DFT results

Calculations on the (010) surface of BeHgS2 (space group Pmn21) (7.6 Å film) with r²SCAN yield a surface energy of 0.33 J/m2.

With revTPSS, we obtain for TiSnSi₂O₈ (space group No. 47) an energy of formation of -2.36 eV/atom.

Calculations on an Y₃FeAg(010) slab (space group No. 11) (7.6 Å film) with SG4 yield a work function of 2.69 eV.

Calculations on a (100) film of IrSn₄ (about 13 Å thick, with Ga for the outermost Sn) with MVS (remark: doubtful) yield a density of states within about 0.2 eV of the Fermi level of 0.500 states/eV per atom.

With r2SCAN+SOC, we obtain for a neutral titanium antisite on the aluminum site in LaTiAlGe₂ (space group No. 119) (25-atom cell, from the pure elements) (remark: doubtful: it includes the strain energy of another functional's geometry) a defect formation energy of -0.49 eV.

Calculations on the (100) surface of CsNaTe (space group P4/nmm) (13.1 Å film) with r²SCAN yield a surface energy of 0.30 J/m2.

Calculations on ZrSnS₄ (space group No. 26) with rVV10 yield a lowest optical phonon at the zone centre (negative if imaginary) of 22.56 cm⁻¹.

With HISS, we obtain for K₆AsBi (space group No. 187) a computed band gap of 0.74 eV.